Simulation summary

crystal, symmetry, system, theory, remark, result
amorphous InGaZnO_x (In/Ga/Zn molar ratio 1/1/4), -, "O atom (of a hydroxyl; neighbours Zn at 1.93 Å (which has 4 O), In at 2.22 Å (7 O); H at 0.965 Å; 0.97 Å from the defect) at interstitial H (charge -1; as a hydroxyl; nearest metals Zn at 2.5 Å, In at 2.6 Å, Zn at 2.9 Å, In at 2.9 Å and Zn at 3.4 Å)", r²SCAN ΔSCF, "a learned potential made the glass; metals trap two of the electrons, and in HSE06 such forms are almost never as stable as charge +1; includes a lasting rearrangement of the glass; without the cell's charged background, about 0.2 eV higher per unit of positive charge", O 1s binding energy relative to the average for oxygen in the defect-free film 1.22 eV
gas-phase ligand exchange Cu(hfac)(vtms) + BH3 → CuH(vtms) + BH2OC(CF3)(CHC(CF3)(O)), -, "hfac: hexafluoroacetylacetonate, vtms: vinyltrimethylsilane, SiC5H12", PBE0-D3(BJ)//ωB97X-D3(BJ), not checked against measurements, 298 K reaction enthalpy 19.1 kJ/mol
chlorinated m-HfO2(-111) with 2.3 terminal Cl and 6.9 bridging Cl per nm², -, "recoil ejection of HfCl from the surface, E_kick = 15.58 eV away from the surface along its normal, on HfCl as a whole incl. bridging ligands, single run, 6 Hf-O, 1 Hf-Cl and 1 Cl-Hf anchoring bonds, Hf 2.88 Å below the topmost atom, 1.31 nm² cell, 0 K, fragment tracked as kicked atoms with attached ligands, dissociated ones removed", r²SCAN molecular dynamics, "may be off, as the trajectory didn't conserve energy well", "kinetic energy of the leaving fragment in the normal direction, t = 15.01 fs 13.78 eV; kinetic energy of the leaving fragment in the normal direction, t = 30.64 fs 11.14 eV; kinetic energy of the leaving fragment in the normal direction, t = 47.69 fs 8.70 eV; kinetic energy of the leaving fragment in the normal direction, t = 65.69 fs 6.98 eV; kinetic energy of the leaving fragment in the normal direction, t = 86.69 fs 5.69 eV; kinetic energy of the leaving fragment in the normal direction, t = 107.69 fs 4.40 eV"
one Na adatom on Si(111):Cl (one Cl on each surface Si), -, -, r²SCAN+rVV10, this method missed its lab check on barriers; may depend on the cell and k-mesh, lowest hopping diffusion barrier 0.160 eV
amorphous In-Zn oxide (In:Zn = 1:5), -, "O atom (bonded to 4 Zn; 3.29 Å from the defect) at interstitial H (charge +1; as a hydroxyl; nearest metals Zn at 2.3 Å, Zn at 2.3 Å, Zn at 2.6 Å, Zn at 2.6 Å and Zn at 2.7 Å)", HSE06 on r²SCAN geometries, such values missed their lab check; a learned potential made the glass, NQCC C_Q for ¹⁷O 4.32 MHz
near-interfacial V_Si center in a HfSiO4-on-Si(001) stack, -, "Si side of interface 1 (upper Si(001) face adjoining HfSiO4), depth 8.6 Å, site with 4 Si neighbors", HSE06, one site in one model; shallow levels aren't counted; the defect moves or rebonds away from this site, equilibrium charge state at E_F = E_VBM of Si 1 e; q at E_F = E_CBM of Si -2 e
Si–N bond scission by N(CH3)4⁺/OH⁻ in water for the Si(NHSiH3)(NH2)2-NHSiH3 cluster model of silicon nitride, -, associative route in 1 M pre-associated etchant with 3 extra explicit solvent waters, LC-ωPBE-D3(BJ)/SMD//B3LYP-D4, this method missed its lab check; ωB97M-V's Si-N barriers are far below those from measured etch rates, Gibbs free energy barrier at 25 °C (largest rise from the reactants or any preceding minimum) 52.5 kJ/mol; log10 of the per-bond transition state theory rate in s⁻¹ at 25 °C with 1 M preformed etchant complex 3.6
wurtzite Al0.75Y0.25N(0001) thin-film capacitor with its top and bottom Ni(111) electrodes shorted together, -, "8 cation planes, zigzag-chain ordered alloy of the minority cation, fcc Ni clamped to the film's in-plane lattice parameter, abrupt single-domain supercell, at the interface facing the tail of P", r²SCAN+rVV10, not checked against measurements, number of contacts per unit area between film N and electrode Ni atoms 21.5 per nm²; closest N(film)···Ni(electrode) contact 2.02 Å; average N(film)–Ni(electrode) contact distance 2.09 Å; number of contacts per unit area between film Al and electrode Ni atoms 13.4 per nm²; closest Al(film)···Ni(electrode) contact 2.52 Å; average Al(film)–Ni(electrode) contact distance 2.63 Å
dissociation of adsorbed SiCl4 into SiCl3* and Cl* on Si-terminated MoSi2(112) (tetragonal phase) bearing 8.1 CO per nm², -, lateral cell area: 1.24 nm², harmonic transition-state theory on optB88-vdW//rev-vdW-DF2, "the same calculation in rev-vdW-DF2 missed its lab check on clean surfaces' barriers; the layer has a lower arrangement that the search missed; the surface itself rearranges; counts from the reactant's rearranged layer; the top may be too high, as its layer is in a higher form than the reactant's; may include a further rebuilding of the surface; may be too fast, as any rise to the separated fragments isn't counted", "log10(s_r) at 300 °C, with s_r the reactive sticking coefficient without blocking by the layer -7.8"
diffusion of the pair of substitutional P and a vacancy on Si sites along the (114)[1-10] symmetric tilt grain boundary in C11b WSi2, -, -, r2SCAN, not checked against measurements, segregation energy referenced to the identical defect in bulk WSi2 (negative values favor segregation) -1.68 eV
amorphous In-Ga-Zn oxide (In:Ga:Zn = 2:3:1), -, "Ga atom (bonded to 4 O; 4.00 Å from the defect) at an O vacancy holding one H (charge +1; as H on metal; the missing O was bonded to 2 In and 2 Ga; nearest metals Ga at 1.9 Å, Ga at 2.2 Å, In at 2.4 Å, In at 2.4 Å and Zn at 3.5 Å)", HSE06 on r²SCAN geometries, such values missed their lab check; a learned potential made the glass, ⁷¹Ga quadrupolar coupling constant C_Q 17.5 MHz
elementary step H2* + F* ⟶ HF* + H* on F-precovered Ru(0001) at 11.8 F per nm², -, lateral cell area: 1.02 nm², rev-vdW-DF2, this method missed its lab check on clean surfaces' barriers; an adsorbed state may be short-lived, "E_a of the reverse step, with the products adsorbed apart as the reference 1.84 eV"
bare InAs(001)-β2(2×4), -, "reaction Ga(C2H5)3(g) → Ga(C2H5)2* + C2H5* (dissociative adsorption) at the two atoms of one dimer (bare As and bare As), topmost dimer, cell area 2.96 nm²", HSE06-D3(BJ)//r²SCAN+rVV10, not checked against measurements, ΔE_ads before reaction (negative if bound) -1.20 eV; energy of the product relative to the separated reactants -1.99 eV
rearranged form of bare β-Si3N4(0001), -, "one impact of a neutral 25 eV Br atom, incident along the normal, on a line that passes 1.78 Å from N 0.8 Å below the top and 0.46 Å from Si 1.9 Å below the top, slab at 0 K, depths below the host's highest atom, negative above it", r²SCAN molecular dynamics, "one trajectory, not a mean", projectile's kinetic energy 1.2 fs into the simulation 25.28 eV; projectile's kinetic energy 9.2 fs into the simulation 25.51 eV; projectile's kinetic energy 17.2 fs into the simulation 25.62 eV; projectile's kinetic energy 25.2 fs into the simulation 24.06 eV; projectile's kinetic energy 34.8 fs into the simulation 14.89 eV; projectile's kinetic energy 37.4 fs into the simulation 10.54 eV
"aqueous conversion of [La(SO4)2(H2O)7]⁻ (capped square antiprismatic, singlet, ligand bound by 2 sulfuryl O) to [La(SO4)2(H2O)5]⁻ (capped trigonal prismatic, singlet, ligand bound by 2 sulfuryl O)", -, "balanced by liquid water; ligand, in any protonation state: sulfate", ωB97M-V/SMD//B3LYP-D4 with no outer waters, not checked against measurements, Gibbs energy change under standard-state conditions at 25 °C -2.2 kJ/mol
perovskite-phase BaTiO3 with Sr occupying 4 of the Ba sites and Hf occupying 4 of the Ti sites in 8 formula units, -, "SG P1, 1 SQS cell, unstressed", HSE06 on r²SCAN+rVV10 geometries, not checked against measurements, calculated E_g 4.2 eV
Cd1 Te1, "F-43m, No. 216", "interstitial Cu at the core of the 30° Shockley partial dislocation with Cd core atoms, Burgers vector 1/6⟨112⟩, line along ⟨110⟩, glide plane (111), core structure: glide set, unreconstructed, one defect per 18.5 Å of line", r2SCAN, "this method missed its lab check in Si; includes the potential of a charged line, which depends on the cell", "E_b to the dislocation (q = +1, E_b > 0 attractive) 0.09 eV"
amorphous In-Ga-O with In:Ga = 1:5, -, "Ga atom (bonded to 4 O; 3.22 Å from the defect) at an O vacancy (charge +2; the missing O was bonded to 1 In and 2 Ga; nearest metals Ga at 1.9 Å, In at 2.2 Å, Ga at 2.3 Å, Ga at 3.2 Å and Ga at 3.3 Å)", LAK on r²SCAN geometries, such values missed their lab check; a learned potential made the glass, ⁷¹Ga quadrupolar coupling constant C_Q -7.7 MHz
amorphous Hf2Si2O5N2, -, "reaction Si-O + NH3 → Si-NH2 + H-O of one molecule with one Si-O bond, at one 1.6 Å bond picked as typical, with the attacked Si bonded to 2 O and 2 N, and the leaving O to 1 Si and 2 Hf at angles of 94° and 154° to the bond, in the product", r²SCAN+rVV10, a learned potential made the glass; other bonds change too, separation between the Si under attack and the departing O 3.72 Å; interatomic distance from the attacked Si center to the N of the reacting molecule 1.74 Å; d(N_molecule–H_transferred) 3.30 Å; distance between the leaving O and the transferred H 1.00 Å
layer of F adatoms on Si-terminated PtSi(011), -, "cell axes b < a < c, 10.1 F per square nanometre", rev-vdW-DF2, "this method missed its lab check on pure metals; the layer reconstructs the surface, and other reconstructions may be lower; metastable, as a structure with a displaced host atom lies lower", "average F adsorption energy referenced to gaseous HF less half a H2 molecule, negative if exothermic -1.23 eV"
zinc-blende GaP, "F-43m, No. 216", "oxygen-on-phosphorus substitution (O_P), charge -1, Cs symmetry, atom: the defect's O, with 3 Ga as neighbours", r2SCAN, -, highest local vibrational mode (LVM) frequency with only this atom allowed to move 513 cm-1; Einstein-oscillator wavenumber ν̃_E for one atom vibrating along its second-stiffest axis in an otherwise rigid lattice 359 cm-1; lowest principal Einstein frequency of the atom with the rest of the lattice held fixed 193 cm-1
As1 Ga1, "F-43m, No. 216", "Mg_Ga at the As core of the vacancy-type Frank partial, Burgers vector b = 1/3⟨111⟩, dislocation line ∥ ⟨110⟩, stacking fault plane (111), most stable core found, defect spacing along the line 16.0 Å", r2SCAN, -, "shortest interatomic distance to Mg at the core in charge state -1 2.63 Å; Löwdin atomic charge of Mg at the dislocation core (defect charge state -1) 1.41 e; distance of the lowest-energy site from the dislocation core centre, charge state -1 3.9 Å; Voronoi excess volume, before segregation, of its most favourable core site at charge -1 16.5 %"
wurtzite GaN, P63mc, "Mn on Ga's site next to a vacancy of N, charge -1, spin 2, about C1 symmetry, nucleus: Ga with 3 N at 1.96 to 2.00 Å, 2.82 Å from the atom with the most spin", PBEsol on HSE06 geometries, may be spin-contaminated; the isotropic part lacks core polarization, A_iso(⁶⁹Ga) -44.5 MHz; dipolar hyperfine coupling T(⁶⁹Ga) (A∥ = A_iso + 2T) -2.01 MHz
bulk AlN (P63mc) in which tellurium occupies 6.25% of the nitrogen positions (impurity density 3.0×10²¹ cm⁻³), -, "neutral dopants on a regular lattice, r2SCAN cell of the dopant-free crystal, SOC off", HSE06 on r²SCAN geometries, not checked against measurements; the structure may be peculiar to so small a cell; one dopant per cell can't show mixed charge states, host-band free-carrier count per dopant 0.00